K3Ce3HfS8 (space group R-3m)
functional: r2SCAN+rVV10
energy of formation: -2.06 eV per atom

GaRu$_5$Mo$_2$B$_2$ (space group No. 127)
functional: DFT-r2SCAN
energy of formation: -0.33 eV per atom

Fr5Pt3N3 (space group P-62m)
functional: r2SCAN+rVV10
energy of formation: -0.21 eV per atom

Cd$_2$Gd (space group No. 191)
functional: DFT-r2SCAN
energy of formation: -0.37 eV per atom

V$_3$CP (space group No. 62)
functional: DFT-r2SCAN
energy of formation: -0.79 eV per atom

C4H12Cl2CuN20 (space group P4nc)
functional: r2SCAN+rVV10
energy of formation: -0.06 eV per atom

Cu$_4$Y$_3$Ge$_4$ (space group No. 71)
functional: DFT-r2SCAN
energy of formation: -0.69 eV per atom

Sc12Mg3Hf (space group P4/mmm)
functional: DFT-r2SCAN
energy of formation: 0.05 eV per atom

IrRh$_2$Co$_2$Ca$_2$B$_4$ (space group No. 69)
functional: DFT-r2SCAN
energy of formation: -0.53 eV per atom

Ir$_4$SrSi$_3$ (space group No. 123)
functional: DFT-r2SCAN
energy of formation: -0.80 eV per atom

Sr3AuSn3Bi2 (space group P-62m)
functional: r2SCAN+rVV10
energy of formation: -0.68 eV per atom

Mn4P3 (space group C2/m)
functional: DFT-r2SCAN
energy of formation: -0.55 eV per atom

La$_4$As$_2$P (space group No. 63)
functional: r2SCAN+rVV10
energy of formation: -1.48 eV per atom

In$_8$Ir$_2$Sr (space group No. 55)
functional: DFT-r2SCAN
energy of formation: -0.38 eV per atom

M'-type thulium orthotantalate
functional: DFT-r2SCAN
energy of formation: -3.61 eV per atom

TiK₂OSe₂ (space group C2/m)
functional: r2SCAN+rVV10
energy of formation: -1.86 eV per atom